DFT results

r2SCAN+rVV10 predicts that orthorhombic Ag2GeS3(010) with an orthorhombic SrH2(001) overlayer has a work of separation of 1.30 J/m², a shortest distance across of 1.60 Å and an interface dipole of -1.42 eV.

r2SCAN+rVV10 predicts that Pbcn W2C(010) on Pnnm RuAs2(010) (remark: this method failed a lab check: work of separation) has a work of separation of 2.99 J/m².